Simulation summary

We ran rev-vdW-DF2//r2SCAN+rVV10 on Sn(NMe2)4 adsorbed on Si(100)-(2×1), with one OH and one H on each dimer, and every OH on the same side of the row (non-dissociative adsorption, θ = 0.85 nm⁻²) (remark: not checked against measurements; at best metastable, as a reacted form is lower in r2SCAN+rVV10) and found that its E_ads (negative for stable adsorption) is -1.15 eV.
When a C atom (in C4H12NO3Si; bonded to 2 H, O and Si) of the adsorbed product of the step O-SiMe2(NMe2)* + O3 → O-SiMe(NMe2)(CH2-OOOH)* (earlier: SiMe2(NMe2)2 binds at O-H and loses NMe2 as HNMe2) on hydroxylated α-cristobalite SiO₂(101) (single silanols, 4.9 OH/nm²) (surface concentration Γ = 0.61 nm⁻²) is calculated with PBEsol ΔSCF on r2SCAN+rVV10 geometries (remark: not checked against measurements; the product may have lower forms), the C 1s XPS chemical shift vs. C bonded to 3 H and one Si in gas-phase BDMADMS is 1.92 eV.
When an adatom of N on free-standing monolayer 2H-WS2 is calculated with dielectric-dependent range-separated hybrid r2SCAN, the most stable charge state for EF at midgap is 0.00 e, the upper end of the range of stable charges is 1 e and the minimum stable charge state is -1 e.
We ran LAK on r2SCAN geometries on an O atom (neighbours Ga at 2.01 Å (which has 5 O), Zn at 2.07 Å (5 O), In at 2.16 Å (4 O), In at 2.35 Å (6 O); 2.1 Å from the defect) at an O vacancy (charge +1; the missing O was bonded to 2 In and 1 Ga; nearest metals In at 1.9 Å, In at 2.0 Å, Ga at 2.1 Å, Ga at 2.9 Å and In at 3.5 Å) in low-density non-crystalline InGaZnO₄ (mass density 5.24 g/cm³) (remark: not checked against measurements; a learned potential made the glass; this form is never the stable one in HSE06) and found that its contact hyperfine parameter for O-17 is -89.0 MHz, its ¹⁷O hyperfine principal value (smallest in magnitude) is -73.0 MHz, its intermediate-magnitude principal component of the oxygen-17 hyperfine interaction is -74.0 MHz and its largest-magnitude ¹⁷O A-tensor principal component is -119 MHz.
We ran ωB97M-V//PBE0-D3(BJ) on the gas-phase reaction TeBr → Te + Br (remark: spin-orbit coupling is treated only roughly) and found that its BDE at 298 K is 210.7 kJ/mol, its Gibbs energy change on reaction at 298 K and 1 bar is 183 kJ/mol, its Gibbs energy change on reaction at 500 K and 1 bar is 164 kJ/mol and its Gibbs energy change on reaction at 700 K and 1 bar is 144 kJ/mol.
When an O atom (bonded to 3 In and 1 Ga; 3.30 Å from the defect) at an O vacancy (charge +2; the missing O was bonded to 2 In and 2 Zn; nearest metals In at 2.2 Å, In at 2.3 Å, Zn at 2.4 Å, Zn at 2.8 Å and Zn at 3.0 Å) in a-In–Ga–Zn–O with cation ratio In:Ga:Zn = 3:1:1 is calculated with r2SCAN (remark: not checked against measurements; a learned potential made the glass; without the cell's charged background, about 0.2 eV higher per unit of positive charge; with the core hole its sign may differ), the initial-state O 1s core-level shift (CLS) from the mean O binding energy in the defect-free film is 0.34 eV and the initial-state oxygen 1s core-electron binding energy minus that of the same atom without the defect is 0.19 eV.
When an O atom (bonded to 2 In and 1 Ga; 2.70 Å from the defect) at an O vacancy holding one H (charge +1; as H on metal; the missing O was bonded to 2 In and 2 Zn; nearest metals In at 1.9 Å, Zn at 1.9 Å, In at 2.4 Å, Zn at 2.4 Å and Zn at 3.7 Å) in a-In–Ga–Zn–O with cation ratio In:Ga:Zn = 2:1:3 is calculated with HSE06 on r2SCAN geometries (remark: such values missed their lab check; a learned potential made the glass), the ¹⁷O quadrupolar coupling constant C_Q is 4.15 MHz.
We ran rev-vdW-DF2 on Al(CH3) adsorbed on Al/Ni-terminated NiAl(110) precovered with 6.4 CH per nm² (0.94 nm² cell) (remark: the layer has a lower arrangement that the search missed) and found that its d(Al_ads–Ni_surf), shortest is 2.54 Å, its shortest Al(adsorbate)–Al(surface) bond length is 2.56 Å, its adsorbate Al–C bond length is 1.96 Å and its adsorbate C–H bond length is 1.10 Å.
When Zn in place of one W atom 4.4 Å below the W(110) surface is calculated with rev-vdW-DF2 (remark: this method missed its lab check on pure metals), the substitution energy E_sub (Zn on the W site, elemental solid reference states) is 1.13 eV.
When an adlayer of CO on Sc/Si-terminated ScSi(010) (axes c < a < b) (1.16 nm² cell) is calculated with optB88-vdW//rev-vdW-DF2 (remark: not checked against measurements; the surface itself rearranges), the mean energy of adsorption per adsorbed species at 10.3 nm⁻² (more negative = stronger binding, zero = unbound) is -1.13 eV.
We ran HSE06+rVV10 on r2SCAN+rVV10 geometries on free-standing defect-free graphene with one Ni adatom, at 4% biaxial tensile strain (remark: the same calculation in r2SCAN+rVV10 missed its lab check) and found that its E_sheet + E_free atom − E_sheet+atom at the most stable site is 1.01 eV and its energy at the penetration transition state, referenced to the free atom is 3.99 eV.
We ran HSE06 on Pdᵢ in α-Si₃N₄ and found that its minimum Pd–N interatomic distance in charge state +2 is 2.10 Å, its minimum Pd–N interatomic distance in charge state +1 is 2.22 Å, its minimum Pd–N interatomic distance in charge state 0 is 2.31 Å, its minimum Pd–N interatomic distance in charge state -2 is 2.33 Å and its minimum Pd–Si interatomic distance in charge state -4 is 2.35 Å.
We ran PBEsol on r2SCAN+rVV10 geometries on the 180° domain wall on (10-10) in wurtzite Al0.926Sc0.037Y0.037N (the zigzag inversion boundary IDB*, one random arrangement of 216 sites) (remark: not checked against measurements) and found that its wall energy is 213 mJ/m² and its mean Eb for domain wall motion by one step, wall kept flat is 478 mJ/m².
We ran PBEsol on oxygen-deficient Sc-doped rutile TiO₂ (2 Ti-site Sc and 1 O vacancy in 8 f.u.) (lowest arrangement found, (110) film clamped to the lattice of IrO2, space group Imm2, the ideal rutile cell's axes a ≤ b, single domain at 0 K and fixed strain) (remark: the same calculation in r2SCAN+rVV10 missed its lab check; for one orientation of the dopants; r2SCAN+rVV10 missed a lab check of how strain shifts anatase's soft mode; undoped rutile TiO2 comes out much too soft) and found that its field-induced polarization perpendicular to the film at 1 MV/cm, for the softer field polarity is 1.62 μC cm⁻² and its dielectric energy storage density under 1 MV/cm perpendicular to the film for the softer field sign is 0.81 J/cm³.
When a 5-layer stack of WSe2 in AbA CaC AbA BcB CaC stacking (sites lettered from the bottom, anions in capitals) is calculated with r2SCAN+rVV10, the vdW gap d_vdW between layers 1 and 2 from the bottom (atomic plane to atomic plane) is 3.276 Å, the vdW gap d_vdW between layers 2 and 3 from the bottom (atomic plane to atomic plane) is 3.269 Å, the vdW gap d_vdW between layers 3 and 4 from the bottom (atomic plane to atomic plane) is 3.268 Å and the vdW gap d_vdW between layers 4 and 5 from the bottom (atomic plane to atomic plane) is 3.275 Å.
We ran r2SCAN+rVV10 on Clᵢ in ordered In₀.₇₅Al₀.₂₅As (space group P4̄3m) (ordered phase of the alloy) and found that its minimum Cl–Al interatomic distance in charge state +1 is 2.25 Å and its minimum Cl–Al interatomic distance in charge state -1 is 2.31 Å.
When Co_Ga in beta-Ga₂O₃ (space group C2/m) (charge +1, spin 1/2, on the Ga site with 6 O at a mean 2.00 Å, about Cs symmetry, nucleus: Co with 6 O at 1.84 to 1.95 Å, part of the defect and with the most spin) is calculated with r2SCAN on HSE06 geometries (remark: not checked against measurements), the quadrupolar coupling constant CQ of ⁵⁹Co is -106 MHz.
When the exchange reaction WOCl₄(g) + AlI₃(g) → WOCl₃I(g) + AlClI₂(g) is calculated with ωB97M-V on a saddle from the learned potential OrbMol-v2 (remark: not checked against measurements; DFT didn't confirm this saddle), the relative electronic energy ΔE of the singlet TS (separated reactants as zero) is -19.9 kJ/mol.
We ran transition-state theory on rev-vdW-DF2//r2SCAN+rVV10 on bis(ethylcyclopentadienyl)ruthenium adsorbed on a full inhibitor layer of methanethiol (bound by MeSH → CH3S* + ½ H2; 6.1 per nm²) on pristine Cu(111) (1.48 nm² slab cell, gas phase at 10 Pa) (remark: not checked against measurements; with estimated vibrations) and found that its log10 θeq of the intact molecule at 250 °C, neglecting reactions is -8.4.
We ran LAK ΔSCF on r2SCAN geometries on a metal with a share of the trapped electrons at interstitial H (charge -1; with two electrons trapped on metals) in a-In–Ga–Zn–O with cation ratio In:Ga:Zn = 1:3:2 (remark: not checked against measurements; a learned potential made the glass; some sites include a lasting rearrangement of the glass; most sites are probably less stable than at charge +1) and found that its 1σ of the Ga 2p CLS (N = 15 sites with Ga as that atom) is 0.29 eV and its 1σ of the Zn 2p CLS (N = 4 sites with Zn as that atom) is 0.29 eV.
When gaseous TaF5(NH3) (name: amminepentafluorotantalum) is calculated with ωB97X-D3(BJ), the smallest tantalum–fluorine internuclear separation (central atom to ligand) is 1.859 Å, the longest Ta(center)–F(ligand) distance is 1.890 Å, the distance between the tantalum and nitrogen atoms is 2.312 Å, the smallest ∠(F–Ta–F) is 89 degrees, the maximum F–Ta–F valence angle is 162 degrees and the smallest ∠(F–Ta–N) is 81 degrees.
When Lu-doped layered hexagonal Al₀.₇₅Sc₀.₂₅N (12.5% of cation sites, layers held flat) (no applied stress, one SQS realization with cell contents Al₃₀Sc₁₂Lu₆N₄₈) is calculated with HSE06 on r2SCAN+rVV10 geometries (remark: not checked against measurements), the valence-band maximum relative to that of the wurtzite phase, aligned at the anions is 1.29 eV and the conduction band edge position relative to the wurtzite conduction band edge, aligned at the anions is -0.54 eV.
We ran r2SCAN on a Ga atom (bonded to 5 O; 2.62 Å from the defect) at an O vacancy holding two H (charge +2; as one H on metal and a hydroxyl; the missing O was bonded to 2 Ga and 1 Zn; nearest metals Ga at 1.8 Å, Ga at 1.9 Å, Zn at 2.1 Å, Ga at 2.5 Å and Ga at 3.7 Å) in a-In–Ga–Zn–O with cation ratio In:Ga:Zn = 2:1:1 (remark: such values missed their lab check; a learned potential made the glass) and found that its ⁷¹Ga quadrupole coupling constant (C_Q) is 6.5 MHz and its EFG tensor asymmetry is 0.37.
We ran r2SCAN on the double Shockley stacking fault (6,2) on (0001) in SiC (space group P63mc) (4H polytype, Zhdanov numbers counted towards the Si face, under 3% compressive strain along the plane's normal, counting the work against that constant stress, repeated every 49 Å) (remark: not checked against measurements) and found that its calculated narrowing of the energy gap Eg is 0.735 eV, its VBM shift relative to the perfect crystal is 0.020 eV and its conduction band offset relative to the perfect crystal (positive upward) is -0.715 eV.
We ran r2SCAN+rVV10 on one Kr atom on free-standing monolayer h-BN with a four-atom hole (one N and its three neighbours) whose 6 rim atoms are replaced by O (at the saddle point for passage through the sheet) (remark: within the noise) and found that its imaginary frequency νi of the reaction-coordinate mode (fixed membrane) is 87 1/cm.
We ran PBEsol ΔSCF on r2SCAN+rVV10 geometries on an O atom (in C5MoO5; bonded to C; one of 5 alike) of the adsorbed product of the step Mo(CO)6 → Mo(CO)5* + CO* on bare Al(111) (coverage 0.91 per nm²) (remark: not checked against measurements; the product may have lower forms) and found that its shift in oxygen 1s binding energy, referred to the vacuum level by adding the adsorbate-free surface's work function, from that of oxygen bonded to carbon in molybdenum hexacarbonyl vapor is -2.92 eV.
We ran ωB97M-V/SMD//B3LYP-D4 on the intermediate in the aqueous cleavage of the Si-H bond of Si(OH)2F-H by HF (3 further explicit waters, etchant at 1 mol/L, associative path; at this point: adduct) and found that its Wiberg bond index (WBI) for the Si-H bond to the departing group is 0.82, its IAO charge on the central Si atom is 1.72 e and its IAO-derived partial atomic charge on the H being displaced is -0.25 e.
We ran r2SCAN+rVV10 on one Au atom on free-standing monolayer 1H-WS2 with two neighbouring empty S columns (where it lands, in a periodic sheet of 77 atoms) and found that its top filled electronic level, measured from the vacuum level on the side where the atom sits is -5.22 eV and its E_LUMO vs. vacuum level on the side with the atom is -4.80 eV.
When V_Ge in zinc-blende Si₀.₅Ge₀.₅ (ordered compound, not a random alloy, M_tot(q = -1) = 1 μB, M_tot(q = -2) = 2 μB) is calculated with HSE06 (remark: the same atoms are lower as another defect; the spin is unsure; such values missed their lab check), the full width at half maximum of the emission band at 0 K for hole capture at charge -2 is 0.10 eV.
We ran HSE06 on N_O in cubic Y₂O₃ (charge +3, spin 1, about C1 symmetry, nucleus: O with 1 N at 1.26 Å and 3 Y at 2.38 to 2.65 Å, 1.26 Å from the atom with the most spin) (remark: this charge is never the stable one) and found that its ¹⁷O principal hyperfine coupling constant (smallest in magnitude) is 24.3 MHz, its ¹⁷O HFC principal value Aii (second largest in magnitude) is -45.0 MHz, its principal component of A(¹⁷O) with the largest absolute value is -50.6 MHz and its core correction A1c to the ¹⁷O Fermi-contact hyperfine coupling is 38.7 MHz.
We ran r2SCAN+rVV10 on chlorine-modified amorphous HfO₂ (bare starting surface, 2.5 substitutions/nm², each replacing one O with 2 Cl) (cell area 1.20 nm²) (remark: a rebuilt layer, which a real surface needn't reach; from a provisional projection; one patch of a glass that a learned potential made) and found that its ICOHP(Cl-Hf), mean for added Cl bonded to 2 Hf is -3.40 eV and its avg. Cl-Hf bond order from ICOBI, added Cl on 2 Hf is 0.51.
We ran r2SCAN on the fcc Cu(111) / 7 atomic planes of bcc Ta(110) / fcc Cu(111) junction (listed from the bottom up, matched at 14:10:14 surface cells, strained by up to 2.1%, each crystal's close-packed rows turned from the last one's by 9° then 9°, the two leads aligned) (remark: an idealized interface) and found that its interlayer distance between Ta and the upper Cu is 2.32 Å and its shortest interatomic distance between the Ta layer and the Cu above it is 2.53 Å.